First-principles data

According to r²SCAN with HSE06 band edges, Sb on the Pb site in tetragonal perovskite PbTiO3 (remark: a charge may not be stable; the host's gap is unsure; this method missed its lab check) has a transition level (+3/+1) above E_v of 0.10 eV and a transition level (+3/+1) below E_c of 2.95 eV.
At the r²SCAN+rVV10 with HSE06 band edges level, a Fe interstitial in 3R-MoS2 (remark: a lower state may be missing; less sure for a partly filled d or f shell; a charge may not be stable) shows a double donor level (+2/+1) above E_v of 0.10 eV, a double donor level (+2/+1) below E_c of 1.33 eV, a donor level (+1/0) above E_v of 1.13 eV, a donor level (+1/0) below E_c of 0.29 eV, an acceptor level (0/−1) above E_v of 1.26 eV and an acceptor level (0/−1) below E_c of 0.17 eV.